DFT results

When rhombohedral AgBr2Co (#160) is calculated with PBEsol (remark: doubtful), the lattice constant c is 21.52 Å.
When tetragonal PbS2 (lead(IV) sulfide) (#140) (-1% biaxial strain in the (100) plane) is calculated with r2SCAN, the lattice constant c is 7.477 Å, the density is 6.361 g/cm³, the mean distance to the nearest neighbour is 2.402 Å, the shortest distance from S to its first shell of neighbours is 2.069 Å, the longest distance from S to its first shell of neighbours is 2.069 Å and the strain normal to the (100) plane is 1.186 %.